* 1T-platinum(IV) selenide, neutral nitrogen in an interstitial position, supercell of 27 atoms, under selenium-rich conditions: vdW-DF-C09 (remark: doubtful: it includes the strain energy of another functional's geometry) ΔEf 2.70 eV
* Rb4KF5 (Immm), neutral K interstitial, 30-atom cell, from the pure elements: r2SCAN+D3(BJ)-ATM (remark: doubtful: it includes the strain energy of another functional's geometry) ΔEf 2.97 eV
* Zr2PtNi3Si4 (P-4m2), neutral Ni vacancy (4-fold site), 40-atom cell, from the pure elements: DFT (PBEsol) ΔEf 1.42 eV
* Mg3Zn4O7 (R3), neutral magnesium vacancy, vs. pure elements, 28 atoms/cell: DFT (PBEsol) ΔEf 8.28 eV
* VCoGe (F-43m), neutral germanium-on-vanadium antisite, vs. pure elements, 24 atoms/cell: SevenNet-l3i5 (machine-learned potential) ΔEf 0.85 eV
* Al4PAs3 (Pm), neutral aluminum-on-phosphorus antisite, vs. pure elements, 32 atoms/cell: r2SCAN meta-GGA ΔEf 4.48 eV
* ZrTa2NbN4 (P-6m2), neutral niobium vacancy, vs. pure elements, 32 atoms/cell: DFT (PBEsol) ΔEf 2.41 eV
* TlAsTe2 (R3m), neutral tellurium-on-thallium antisite, vs. pure elements, 28 atoms/cell: TM (remark: doubtful: it includes the strain energy of another functional's geometry) ΔEf 0.80 eV
* Sr2Al7Si (P-4m2), neutral Sr interstitial, 40-atom cell, from the pure elements: DFT (PBEsol) ΔEf 3.48 eV
* WC-type ZrSe, neutral oxygen in an interstitial position, supercell of 54 atoms, under selenium-rich conditions: r2SCAN+rVV10 ΔEf -4.10 eV
* SnGe2Si3N8 (R3m), neutral germanium-on-silicon antisite, vs. pure elements, 28 atoms/cell: SCAN (remark: doubtful: it includes the strain energy of another functional's geometry) ΔEf 2.76 eV
* Ti6Ir7Al16 (Fm-3m), neutral iridium vacancy (site 2 of 2), vs. pure elements, 29 atoms/cell: r2SCAN meta-GGA ΔEf 3.71 eV